Calculated properties

Formula	Space group	System	Theory	Remark	Result
NH₃* → NH₂* + H* on Mo(110) precovered with 1.7 C₆H₆/nm²	-	in-plane cell area 1.75 nm²	r2SCAN+rVV10//rev-vdW-DF2	the same calculation in rev-vdW-DF2 missed its lab check on clean surfaces' barriers; the clean surface's cell may differ in width	change in apparent activation energy relative to the clean surface, both measured from the gas phase 0.18 eV
monoclinic HfO2	P21/c	Sn on Hf's site next to a vacancy of O, on the O site with 3 Hf neighbours at a mean 2.08 Å, net spin 0 μB at charge 0 and 1 μB at charge -1	HISS + one-dimensional multiphonon theory with HSE06 coupling	near or past the s-wave limit, so it only shows fast capture; such values missed their lab check badly, and real capture can be far faster	σ_n (direct multiphonon, 300 K, q = 0) 4.7e-14 cm²
gaseous TaCl4(NC4H8)⁻	-	doublet, anion of: tetrachloro(pyrrolidino)tantalum	ωB97X-D3(BJ)	-	minimum center–ligand bond length r(Ta–Cl) 2.369 Å; longest center-to-ligand Ta–Cl distance 2.430 Å; Ta–N separation 1.959 Å; Cl-Ta-Cl bond angle (min.) 89 degrees; largest chlorine–tantalum–chlorine bond angle 175 degrees; smallest Cl–Ta–N bond angle 92 degrees
a-TiO₂ slab with 4.1 surface OH per nm²	-	reaction O-H* + Ru(tmm)(CO)3 → O-Ru(CO)3(tmm·H)* (Ru(tmm)(CO)3 = tricarbonyl(trimethylenemethane)ruthenium) at a full inhibitor layer of butylphosphonic acid (bound by BuPO3H2 + OH* → PC4H10O3* + H2O; 3.4 per nm²), less one molecule per cell,, supercell area 1.46 nm², p_gas = 10 Pa	transition-state theory on optB88-vdW//r2SCAN+rVV10	not checked against measurements; a higher saddle may lie on the way; a lower path may exist; from a constrained structure, not a true saddle; one patch of a glass that a learned potential made; the reference layer relaxed to a lower form; with estimated vibrations	log10 of the rate constant from the adsorbed state in s⁻¹ at 250 °C -13.6
H-transfer step from adsorbed CH₃NH to the Rh(111) surface, CH₃NH* → CH₂NH* + H*	-	-	harmonic transition-state theory on r2SCAN+rVV10//rev-vdW-DF2	the same calculation in rev-vdW-DF2 missed its lab check on barriers; the slab's lower magnetic state isn't used	log10 k_fwd (s⁻¹) at 200 °C 8.1; log10 k_fwd (s⁻¹) at 300 °C 8.9; log10 k_fwd (s⁻¹) at 400 °C 9.5; log10 k_b (s⁻¹ per site, unit coverages) at 300 °C 6.3
chlorinated α-Al2O3(0001), with 5.1 terminal Cl and 5.1 bridging OH per nm²	-	band of the bend of OH bonded to three Al (the lower in wavenumber of 2 such; 7 modes per cell), in-plane cell area of 1.4 nm²	GGA-PBEsol	not checked against measurements; less sure, as it couples to atoms that were held; rough, from few k-points	IR band intensity per simulation cell (sum over both field directions parallel to the surface) 1300 km/mol
amorphous In-Ga-Zn oxide (In:Ga:Zn = 3:1:2)	-	In atom (bonded to 5 O at 2.01 to 2.59 Å), defect-free, quenched sample 2	LAK on r2SCAN geometries	such values missed their lab check, which had only other elements; a learned potential made the glass	¹¹⁵In nuclear quadrupole coupling constant (C_Q) -317 MHz
aqueous cleavage of the Si-Cl bond of Si(OSiH3)(OH)2-Cl (a cluster model of SiO2 with leftover Cl) by water (helped by HF)	-	1 M etchant, 3 more waters treated explicitly, direct channel with no intermediate adduct, distinct from the lowest-lying path found	PBE0-D3(BJ)/SMD//B3LYP-D4	this method missed its lab check	largest free energy barrier at 25 °C measured from the reactants or any preceding minimum 56.2 kJ mol⁻¹
CpH adsorbed on bare Cu(111)	-	associative (non-dissociative) adsorption at 1.14 nm⁻²	r2SCAN+rVV10	-	net atoms-in-molecules (Bader) charge on the adsorbate -0.16 e; Δφ upon adsorption -1.17 eV
the gas-phase dissociative ionization e⁻ + SiF3(NH3) → SiF3⁺ + NH3 + 2 e⁻	-	-	PBE0-D3(BJ)//ωB97X-D3(BJ)	not checked against measurements	thermochemical threshold at 0 K 9.73 eV
β-Si₃N₄(0001) with a mixed termination of 6.0 NH₂ nm⁻² and 6.0 NH nm⁻²	-	etch step (*N)2(*NH)GeF + HCl(g) → (*N)2GeClF···*NH2 (HCl adding across the Ge-N back bond (to *NH); Ge in place of the reacting Si atom), simulation cell of 1.50 nm²	HSE06-D3(BJ)//r2SCAN+rVV10 with a ωB97M-V cluster correction	r2SCAN+rVV10 missed its lab check on barriers; a higher saddle may lie on the way; a proton is already shared or passed in the adsorbed state	reaction barrier measured from the adsorbed initial state 1.29 eV
organosilicate glass (SiCOH) with one methyl group to each Si (modelled as Si22C22O33H66)	-	one He atom	transition-state theory on PBE0-D3(BJ) on r2SCAN+rVV10 geometries	not checked against measurements; the glass is a bond-switching model; uncertain by an order of magnitude or more; a real film may be far more permeable; in some cells the top is approximate, as no saddle converged	log10 permeability in mol/(m s Pa) at 25 °C (dilute-gas limit, median of 5 cells) -16.5; log10 permeability in mol/(m s Pa) at 200 °C (dilute-gas limit, median of 5 cells) -15.1; log10 permeability in mol/(m s Pa) at 400 °C (dilute-gas limit, median of 5 cells) -14.4
PtAl₂ (331)	Fm-3m	outer planes as cut: Pt/Al/Al/Pt at depths of 0.0/0.3/1.0/1.4 Å	RPBE//rev-vdW-DF2	not checked against measurements	E_surf (at mid-range chemical potentials) 1.50 J m⁻²
F-exchanged Si(100)-(2×1):H (one H per dimer atom) with 3.4 H per nm² converted to F	-	removal of one surface atom as SiF4(g), surface area of 1.18 nm² per cell	RPBE//r2SCAN+rVV10	not checked against measurements; an upper bound	energy of removal at the most favourable site found, using surface ligands where any are needed 4.36 eV
homogeneous gas reaction SiH₂I₂ + SiH₃ → SiH₂I + SiH₃I (abstraction route)	-	-	PBE0-D3(BJ)//ωB97X-D3(BJ)	the same calculation in ωB97M-V missed its lab check on activation energies	298 K activation enthalpy for the doublet channel measured from the separated-reactant asymptote 5.6 kJ mol⁻¹
amorphous InGaZnO4 (cooled at 3 K/ps)	-	Ga atom (bonded to 4 O; to 5 O without the defect; 2.45 Å from the defect) at an O vacancy (charge 0; the missing O was bonded to 2 Ga and 2 Zn; nearest metals Ga at 1.5 Å, Zn at 1.8 Å, Zn at 1.9 Å, Ga at 2.4 Å and Zn at 3.5 Å)	LAK on r2SCAN geometries	such values missed their lab check; a learned potential made the glass	C_Q(⁷¹Ga) -11.9 MHz